[r2SCAN+U] Na2CrCl4 (space group P21/c): rms vibrational amplitude of sodium along a single axis at T = 0 K = 0.079 Å, rms vibrational amplitude of chromium along a single axis at T = 0 K = 0.053 Å, rms vibrational amplitude of chlorine along a single axis at T = 0 K = 0.062 Å
[r2SCAN+rVV10 and r2SCAN] orthorhombic ZnAg2I4 (space group Pmn21): frequency ω of the strongest infrared-active mode = 173 1/cm, IR intensity of the most intense mode = 79.3 km/mol, sum of infrared (IR) band intensities = 388 km/mol, frequency of the highest polar LO mode = 187 1/cm
[r2SCAN+rVV10] tetragonal BiBa4SbO (space group I4mm): maximum phonon wavenumber = 341 1/cm, highest Γ-point LO phonon wavenumber = 257 1/cm, phonon band centre = 102 1/cm, θ_D (from mean phonon frequency) = 196 K, width of the widest forbidden frequency range between phonon bands = 46 1/cm, energy of zero-point lattice vibrations = 19.0 meV atom⁻¹
[r2SCAN] Ca2TiO4 (space group Fddd): rms displacement of O along the a axis at 298 K = 0.099 Å, root-mean-square displacement of oxygen atoms along b at 298 K = 0.095 Å, root-mean-square displacement of oxygen along the c axis at 298 K = 0.096 Å
[r2SCAN] rhombohedral SrMg3C4O12 (space group R32): E_f = -2.26 eV atom⁻¹
[r2SCAN+rVV10] B1 CdTe (remark: has imaginary modes): minimum phonon frequency (negative if imaginary) = -24 1/cm, maximum phonon wavenumber = 130 1/cm
[r2SCAN] MgNiGe (space group Pnma): phonon energy at which the cumulative resistivity at 77 K reaches 50% of its total = 12 meV
[HSE06+SOC] tetragonal CuLaOS (space group P4/nmm), n-type carriers: max. power factor/τ (T = 300 K) = 5.5 ×10¹⁰ W/(m K² s), max. power factor/τ (T = 600 K) = 20 ×10¹⁰ W/(m K² s), max. power factor/τ (T = 900 K) = 44 ×10¹⁰ W/(m K² s)